DFT results

Rb2Al2As2O (space group P-1) by DFT-HSE06 (remark: doubtful) => hole eff. mass (directional harmonic avg.) 0.472 mₑ
CsRb4Br5 (space group I4/mmm) by DFT-PBEsol => single-crystal elastic constant C33 32.37 GPa, single-crystal elastic constant C44 3.72 GPa, VRH Poisson's ratio 0.291, longitudinal wave speed c_L in a polycrystal 2.522 km/s, polycrystalline shear wave velocity 1.370 km/s, elastic Debye temperature θ_D 131.4 K
CeCu2Si2 (space group I4/mmm) by DFT (LDA) => electronic density of states near the Fermi level (within about 0.2 eV) 1.653 states/eV per atom
(010) TaW2Mo surface (space group Imm2), 9.0 Å film by DFT-r2SCAN => work function 4.7 eV